Calculated properties

BaCu5Se4 (I-4) by r²SCAN => theoretical density 6.54 g/cc, signed distance to the hull of all other phases (positive above) 16 meV per atom, E_coh 3.77 eV per atom, density of states at the Fermi level 0.39 per eV per atom
La2LuO4I (P4/mmm) by r2SCAN+rVV10 => theoretical density 6.97 g/cc, signed distance to the hull of all other phases (positive above) 142 meV per atom, E_coh 6.66 eV per atom
Ba2AgAu (Amm2) by r²SCAN => theoretical density 6.89 g/cc, E_coh 3.12 eV per atom, density of states at the Fermi level 0.726 per eV per atom
ordered Cs0.5K0.5MgF3 (P4/mmm) by r²SCAN => theoretical density 4.08 g/cc, signed distance to the hull of all other phases (positive above) 32 meV per atom, E_coh 4.53 eV per atom
NiPt2Zn (P4/mmm) by r²SCAN => theoretical density 15.67 g/cc, signed distance to the hull of all other phases (positive above) 18 meV per atom, E_coh 4.74 eV per atom, density of states at the Fermi level 0.54 per eV per atom
Ac2PbTe (R-3m) by r²SCAN => theoretical density 8.14 g/cc, signed distance to the hull of all other phases (positive above) -15 meV per atom, E_coh 4.38 eV per atom, density of states at the Fermi level 0.10 per eV per atom
MgMnSi (P4/nmm) by r²SCAN => theoretical density 3.56 g/cc, signed distance to the hull of all other phases (positive above) 33 meV per atom, E_coh 3.45 eV per atom, density of states at the Fermi level 0.39 per eV per atom
NaPt (P-6m2) by GGA-PBE => theoretical density 10.59 g/cc, signed distance to the hull of all other phases (positive above) 95 meV per atom, E_coh 3.49 eV per atom, density of states at the Fermi level 0.36 per eV per atom
Ba2NiThO6 (Fm-3m) by r2SCAN+U => theoretical density 7.63 g/cc, signed distance to the hull of all other phases (positive above) 69 meV per atom
LiLuS2 (R-3m) by r²SCAN => theoretical density 5.24 g/cc, signed distance to the hull of all other phases (positive above) -74 meV per atom, E_coh 5.03 eV per atom
BaBe3O4 (P6_322) by r²SCAN => theoretical density 4.39 g/cc, E_coh 6.04 eV per atom
Pd7SnS (Amm2) by GGA-PBEsol => theoretical density 10.84 g/cc, density of states at the Fermi level 0.42 per eV per atom
Pt3Si (Pm-3m) by GGA-PBE => theoretical density 17.03 g/cc, E_coh 5.61 eV per atom, density of states at the Fermi level 0.37 per eV per atom [experiment: Pt3Si (phase not stated): density 17.549 g/cm³ (X-ray)]
NpAsS (P2_1/m) by r²SCAN => theoretical density 8.69 g/cc, signed distance to the hull of all other phases (positive above) -105 meV per atom, E_coh 5.04 eV per atom, density of states at the Fermi level 0.10 per eV per atom
ThCu5Sb (P2_1/m) by r²SCAN => theoretical density 9.59 g/cc, signed distance to the hull of all other phases (positive above) 126 meV per atom, E_coh 4.18 eV per atom, density of states at the Fermi level 0.42 per eV per atom
Gd2Ru2Al (Cmce) by r²SCAN => theoretical density 8.87 g/cc, signed distance to the hull of all other phases (positive above) 9 meV per atom, E_coh 5.30 eV per atom, density of states at the Fermi level 0.58 per eV per atom
LaPtH (P-6m2) by r2SCAN+rVV10 => theoretical density 9.88 g/cc, E_coh 4.95 eV per atom
Eu2H3Br (P-3m1) by r²SCAN => theoretical density 6.36 g/cc, signed distance to the hull of all other phases (positive above) -2 meV per atom, E_coh 3.24 eV per atom
PbTi2SnO6 (R-3) by r2SCAN+rVV10 => theoretical density 5.57 g/cc, signed distance to the hull of all other phases (positive above) 47 meV per atom, E_coh 5.92 eV per atom
Sr2(PO4)I (P2_1/c) by r²SCAN => theoretical density 4.12 g/cc, signed distance to the hull of all other phases (positive above) -26 meV per atom
LiZnSbS4 (I-4) by r2SCAN+rVV10 => theoretical density 3.32 g/cc, signed distance to the hull of all other phases (positive above) 71 meV per atom, E_coh 3.29 eV per atom
spinel magnesium thioaluminate by r²SCAN => theoretical density 2.60 g/cc, signed distance to the hull of all other phases (positive above) 19 meV per atom, E_coh 4.34 eV per atom
Nd4Ni2PbSb3 (Amm2) by r²SCAN => theoretical density 7.77 g/cc, signed distance to the hull of all other phases (positive above) 38 meV per atom, density of states at the Fermi level 0.31 per eV per atom
Rh2BeTe (P4/nmm) by GGA-PBE => theoretical density 7.82 g/cc, signed distance to the hull of all other phases (positive above) 31 meV per atom, E_coh 4.83 eV per atom, density of states at the Fermi level 0.41 per eV per atom
ArTl2ThN2 (R-3m) by r2SCAN+rVV10 => theoretical density 7.89 g/cc, signed distance to the hull of all other phases (positive above) 160 meV per atom, E_coh 4.02 eV per atom
rock-salt zirconium monosulfide (Fm-3m) by r2SCAN+rVV10 => theoretical density 5.79 g/cc, signed distance to the hull of all other phases (positive above) 299 meV per atom, E_coh 6.14 eV per atom, density of states at the Fermi level 0.65 per eV per atom
LaRhSi (P213) by r²SCAN => theoretical density 6.87 g/cc, signed distance to the hull of all other phases (positive above) -34 meV per atom, E_coh 5.73 eV per atom, density of states at the Fermi level 0.31 per eV per atom
NaLu3C (P-3m1) by r2SCAN+rVV10 => theoretical density 7.50 g/cc, signed distance to the hull of all other phases (positive above) 54 meV per atom, E_coh 4.76 eV per atom, density of states at the Fermi level 0.61 per eV per atom
Pd3Tl (R-3m) by r²SCAN => theoretical density 13.12 g/cc, signed distance to the hull of all other phases (positive above) 22 meV per atom, E_coh 3.82 eV per atom, density of states at the Fermi level 0.63 per eV per atom
indium antimonate (P2_1/c) by optB86b-vdW => theoretical density 6.66 g/cc [experiment: InSbO4 (tetragonal, P42/mnm): density 6.89 g/cm³ (calculated from lattice parameters)]
cubic potassium chlorostannate (Fm-3m) by r2SCAN+rVV10 => theoretical density 2.82 g/cc, signed distance to the hull of all other phases (positive above) 6 meV per atom, E_coh 3.25 eV per atom [experiment: density 2.71 g/cm³ (cubic)]
Cu3I2Cl (Pnma) by r2SCAN+rVV10 => theoretical density 5.67 g/cc, E_coh 3.06 eV per atom